cubic CoPtSi in F-43m, No. 216 by PBEsol+SOC => calculated band gap 0.00 eV
Hf2NbS3Te3 in P3m1 by rVV10+SOC => calculated band gap 0.00 eV
hexagonal PdBaO3 in P63mc, No. 186, +2.4% [11-20] uniaxial strain by QSGW => calculated band gap 4.08 eV
orthorhombic ordered Mg0.5Cd0.5Se in Pmn21, No. 31 by LAK => calculated band gap 1.94 eV
orthorhombic Au2Si in Cmcm, No. 63 by HSE => calculated band gap 0.00 eV
Cu2CdSnSeTe3 in Cm, +1.5% uniaxial strain along [010] by HISS => calculated band gap 1.06 eV
tetragonal Zn4LuMg2 in I4/mmm, No. 139 by HSE => calculated band gap 0.00 eV
MoPAs in Cmc21 by r²SCAN => calculated band gap 0.00 eV
cubic Sr4Po3S in Pm-3m, No. 221 by MGGAC => calculated band gap 2.51 eV
ilmenite TiMgO3, -1.2% [1-100] uniaxial strain by r²SCAN => calculated band gap 4.01 eV; vs expt.: unstrained TiMgO3 (geikielite, R-3): band gap 3.7 eV
tetragonal PtMgSrGe2 in I-4m2, No. 119, under biaxial strain of +0.75% in the (001) plane by r²SCAN => calculated band gap 0.00 eV
monoclinic CuCrTe4 in P2/m, No. 10, under biaxial strain of -3% in the (100) plane by HSEsol => calculated band gap 0.00 eV
orthorhombic RhCuMo2 in Pmm2, No. 25 by GGA-PBEsol => calculated band gap 0.00 eV
monoclinic Pb3SnO8 in Pm, No. 6 by HSE => calculated band gap 0.84 eV
trigonal Al2InP3 in P3m1, No. 156, under biaxial strain of +0.5% in the (0001) plane by rev-vdW-DF2 => calculated band gap 1.31 eV
orthorhombic ZnNi4La in Cmmm, No. 65, using the LaPd4Zn cell parameters by LDA => calculated band gap 0.00 eV
cubic CaCl2 in Fm-3m, No. 225 by DSH => calculated band gap 8.03 eV; vs expt.: CaCl2 (Pnnm): band gap 10.5 eV (single crystal, XPS and quantum yield)
hexagonal HfS in P63/mmc, No. 194, using the TiS cell parameters by HSEsol => calculated band gap 0.00 eV
orthorhombic AlGaB2Sb4 in Amm2, No. 38 by HSE => calculated band gap 0.56 eV
HgZn2SeTe2 in Imm2, +1% uniaxial strain along [010], other dimensions held by HISS => calculated band gap 1.38 eV
La2ZnSi in Amm2, on the lattice of La2AlSi by HSE => calculated band gap 0.00 eV
monoclinic AlGa3N3As in Cm, No. 8 by HSE => calculated band gap 0.00 eV
cubic BiRb3Se4 in I-43m, No. 217 by evGW0@PBEsol => calculated band gap 2.39 eV
orthorhombic ZnCd2MgTe4 in Amm2, No. 38 by DD-PBE0 => calculated band gap 1.88 eV